Computed values

Within r2SCAN-L, a 2D sheet of Ta₅S₈ (C2/m, #12) (1 layer) (remark: doubtful: it includes the strain energy of another functional's geometry) is found to have a formation energy per atom of -1.15 eV per atom.
Within LDA, CdAg₂SiS₄ (I4̄2m, #121) (remark: doubtful: it includes the strain energy of another functional's geometry) is found to have a formation energy per atom of -0.51 eV per atom.
In₃ZnCo₈Mn₄ (Pm3̄m, #221) was studied in MACE-MPA-0 (machine-learned potential), where its formation energy per atom equals 0.05 eV per atom.
V5Te4 (I4/m) was studied in MACE-MPA-0 (machine-learned potential), where its formation energy per atom equals -0.30 eV per atom.
Within vdW-DF3-opt2, PdTaTe₂ (P2₁/c, #14) (remark: doubtful: it includes the strain energy of another functional's geometry) is found to have a formation energy per atom of -0.30 eV per atom.
AlNbO4 (C2/c) was studied in LAK (remark: doubtful: it includes the strain energy of another functional's geometry), where its formation energy per atom equals -3.09 eV per atom.
Within SevenNet-l3i5 (machine-learned potential), Ga₃In₄Zn₄Ge (P1, #1) is found to have a formation energy per atom of 0.04 eV per atom.
ZrSSe (Pnma) was studied in revTPSS (remark: doubtful: it includes the strain energy of another functional's geometry), where its formation energy per atom equals -1.44 eV per atom.